DFT results

When the Ni-Cu-Zn compound Ni₂Cu₂Zn (C2/m) is calculated with r2SCAN, the elastic tensor component C46 is -1.6 GPa.
When the La-Zn compound La₂Zn₃ (Cmcm) is calculated with r2SCAN, the elastic tensor component C44 is 26.2 GPa, the elastic tensor component C55 is 18.5 GPa and the elastic tensor component C66 is 8.8 GPa.
We ran r2SCAN on the Pd-Au-In compound PdAu₂In₃ (Cmmm) (remark: elastically unstable) and found that its elastic tensor component C44 is -6.0 GPa, its elastic tensor component C55 is 58.5 GPa and its elastic tensor component C66 is 24.9 GPa.
We ran r2SCAN on the Nb-Pd-Au compound Nb₆PdAu (Pm3̄) and found that its elastic tensor component C11 is 358 GPa, its elastic tensor component C12 is 112 GPa and its elastic tensor component C44 is 49.3 GPa.